DFT-r2SCAN run on monoclinic La₉K₁₁H₂O₁₈ in #12 finished: magnetization M = 0.00 μB/atom
DFT-HSE06 run on Ca3Mn2Si3O12 in C2/c finished: magnetization M = 0.10 μB/atom